First-principles data

Formula, Space group, Theory, Reflectance (λ = 450 nm) [%], Reflectance (λ = 550 nm) [%], Reflectance (λ = 633 nm) [%], Reflectance (λ = 650 nm) [%]
Au₅Ca₆Pt, "Cmmm, #65", r2SCAN, 47, 57, 46, 47
HfCoCuIn, F-43m, r2SCAN, 45, 41, 47, 48
MgSn₃, "I4/mmm, #139", r2SCAN, 85, 85, 84, 84
AgAu₇Ga₂, "I4/mmm, #139", r2SCAN, 57, 84, 89, 90
Ba2SiN2, Cmce, r2SCAN, 19, 22, 19, 19
Ca₅Si₄, "C2/m, #12", r2SCAN, 46, 46, 40, 40
AlCu₂Ga, "Pmmn, #59", r2SCAN, 74, 72, 69, 69
GeMnPu, "P6₃/mmc, #194", r2SCAN, 49, 49, 51, 51
Al₁₂PdY₄, "Im-3m, #229", r2SCAN, 58, 58, 57, 57
InZn₃Zr₁₂, "P4/mmm, #123", r2SCAN, 52, 58, 61, 61
C₂Hf₄InTl, "P-6m2, #187", r2SCAN, 48, 51, 52, 52
AuIr₂Y₃, "P4/mmm, #123", r2SCAN, 32, 45, 59, 60